First-principles data

Crystal; Theory; Valence-band offset (BeTe minus AlAs) [eV]
BeTe(110) [F-43m]/AlAs(110) [F-43m] heterointerface; r2SCAN+rVV10 with HSE06 band edges; 0.24